AgCuFeAlTe4 in Pmm2, no. 25, (001) face by r2SCAN+rVV10 → γ_surf 0.33 J/m²
NaCaNbSiO6 in R3, no. 146 by r2SCAN → heat of formation -2.92 eV atom⁻¹